Simulation summary

LDA gives CH3F [P21/c] (remark: doubtful: it includes the strain energy of another functional's geometry) an energy of formation of -0.66 eV per atom. r2SCAN+SOC gives Hf2MoGe2 [P4/mbm] an energy of formation of -0.67 eV per atom. AM05 predicts that Sn2BO3Br [P321] has an energy of formation of -1.57 eV per atom. PBEsol gives CsAu2Br3 [Cmcm] an energy of formation of -0.66 eV per atom. r2SCAN+rVV10 predicts that ScHfNi4Si2 [Amm2] has an energy of formation of -0.75 eV per atom. optB88-vdW predicts that Zr2InTe4 [P2/m] (remark: doubtful: it includes the strain energy of another functional's geometry) has an energy of formation of -0.77 eV per atom. PBEsol predicts that triclinic silver dimolybdate has an energy of formation of -1.47 eV per atom. PBEsol gives Al4BAs4Sb [R3m] an energy of formation of -0.10 eV per atom. PBEsol+D3(BJ) predicts that Sr3SnH2 [Cmcm] (remark: doubtful: it includes the strain energy of another functional's geometry) has an energy of formation of -0.66 eV per atom. MS1 predicts that NbRuCu4 [F-43m] has an energy of formation of -0.04 eV per atom. OFR2 gives Hf4GaGeB2 [P-6m2] an energy of formation of -0.55 eV per atom. HSE06 predicts that Na2InBiI6 [R3] has an energy of formation of -0.93 eV per atom.